crystal & space group & functional & relative energy E$_{rel}$ (reference: R$\bar{3}$ structure) [meV atom⁻¹] \\
\hline
scandium selenide (Sc$_{2}$Se$_{3}$) & C2/m & DFT-LDA & -24.86 \\